## formation of the PF<sub>3</sub>⁺ fragment ion via e⁻ + W(PF<sub>3</sub>) → W + PF<sub>3</sub>⁺ + 2e⁻ in the gas phase
CCSD(T)//ωB97X-D3(BJ) results
remark: not checked against measurements; includes a large, rough spin-orbit shift; a ground state's spin is unsure
reaction threshold energy from thermochemistry at 0 K: 12.20 eV

## β-Si<sub>3</sub>N<sub>4</sub>(0001) (NH<sub>2</sub>: 6.0 nm⁻², NH: 6.0 nm⁻²), band of the N-H stretch of weakly hydrogen-bonded NH bonded to two Si (one mode per cell) at the reacting site after the step N-H* + MoF6 → N-MoF5* + HF, cell area 1.5 nm²
r²SCAN+rVV10 results
remark: such values missed their lab check in r2SCAN+rVV10; the product may have lower forms
harmonic normal-mode frequency: 3451 cm⁻¹
harmonic frequency ω of the deuterated analog (D for H): 2522 cm⁻¹

## Pca2₁ ZrO<sub>2</sub> with 3.12% Ca on cation sites, compensated by vacancies on 1.56% of O sites, ε = +1% (biaxial), (001) film, Zr<sub>31</sub>CaO<sub>63</sub> SQS supercell, uniform P reversal, spacer and polar layers trading places
r²SCAN+rVV10 results
mean anion displacement relative to the cations: 0.519 angstrom
average dynamical charge per anion along the switching path: -1.93 e

## S at the Σ5 (310)[001] symmetric tilt grain boundary in fcc Cu, GB solute coverage = 1.24 atoms nm⁻²
RPBE results
remark: the same calculation in r2SCAN missed its lab check
minimum segregation energy over all sites, relative to the most stable bulk Cu site (negative if bound): -0.85 eV

## an isolated pair of neutral Cr and Ba atoms, lowest electronic state found, spin-unrestricted
scalar-relativistic CCSD(T) results
remark: unlike r2SCAN's
net number of unpaired electrons at 1.3 Å: 2
net number of unpaired electrons at 2.6 Å: 6

## hafnon (hafnium silicate), hafnium–oxygen divacancy (v<sub>Hf</sub>–v<sub>O</sub>), lowest-energy configuration for each charge state
HSE06 results
remark: not checked against measurements
P<sub>min</sub> (q = 0), lowest principal value of the elastic dipole tensor P<sub>ij</sub> (P > 0 for expansion): -3.7 eV
intermediate eigenvalue of the elastic dipole tensor in charge state 0 (positive for lattice expansion): 11.1 eV
maximum eigenvalue of the elastic dipole tensor P<sub>ij</sub> for q = 0 (positive = expansive): 22.2 eV

## amorphous InGaZnO4, O atom (neighbours Ga at 1.91 Å (which has 5 O), Zn at 2.01 Å (4 O), In at 2.17 Å (5 O), In at 2.21 Å (5 O); 2.6 Å from the defect) at an O vacancy (charge +2; the missing O was bonded to 2 In, 1 Ga and 1 Zn; nearest metals In at 2.3 Å, Zn at 2.4 Å, In at 2.5 Å, Ga at 2.8 Å and Zn at 3.3 Å)
r²SCAN with half a core hole results
remark: such values missed their lab check; a learned potential made the glass
O K-edge XAS onset shift vs. the same atom in the defect-free structure: 0.05 eV
E<sub>centroid</sub>(with defect) − E<sub>centroid</sub>(without defect) for the same atom's O K-edge absorption: -0.17 eV

## 4H-SiC (P63mc), interstitial P, 4H polytype, charge +3, no free-carrier scattering, averaged over directions
r²SCAN + T-matrix and Boltzmann transport results
remark: this method missed its lab check on dopants that give free carriers; the defect's scattering is probably a little low
defect concentration n<sub>d</sub> that lowers κ<sub>L</sub> by 10% at 300 K: 7.7e+18 per cm³
defect concentration n<sub>d</sub> that lowers κ<sub>L</sub> by 50% at 300 K: 1.7e+20 per cm³